compound & symmetry & case & method & result \\
\hline
hexagonal NbRu$_3$ & P6$_3$/mmc & - & optB88-vdW & density of states N(E) averaged over approximately E$_F$ ± 0.2 eV 1.392 states/eV per atom \\
HfTi4Mn & C2/m & -3.6% biaxial strain in the (001) plane & DFT-PBEsol & density of states N(E) averaged over approximately E$_F$ ± 0.2 eV 0.914 states/eV per atom; strain energy E$_s$ 35.57 meV atom⁻¹; average in-plane normal stress (+ tensile, − compressive) -9.899 GPa \\
cubic Nb$_3$Sb & Pm-3n & - & r²SCAN+SOC & density of states N(E) averaged over approximately E$_F$ ± 0.2 eV 0.538 states/eV per atom \\
NiGeN2 & P63/mmc & - & OFR2 & density of states N(E) averaged over approximately E$_F$ ± 0.2 eV 0.309 states/eV per atom \\